DFT (r2SCAN) predicts that ZrCu₂Sr₂S₅ [C2/m, #12] has an electron effective mass along b of 0.31 m_0, an electron effective mass at 26° from the c axis of 0.56 m_0 and an electron eff. mass (26° off the (100) normal) of 3.3 m_0.

DFT (r2SCAN) predicts that NiCs₃H₅ [P4/mbm, #127] has a mn* parallel to the (001) plane of 0.99 m_0 and an electron effective mass along c of 0.70 m_0.

DFT (r2SCAN) predicts that Sr₃H₅F [Cmcm, #63] has an electron effective mass along b of 0.49 m_0, an electron effective mass along c of 0.51 m_0 and an electron effective mass me* along the a direction of 0.75 m_0.

DFT (r2SCAN) gives Hf₂Ra₃O₇ [I4/mmm, #139] a mn* parallel to the (001) plane of 0.46 m_0 and an electron effective mass along c of 6.7 m_0.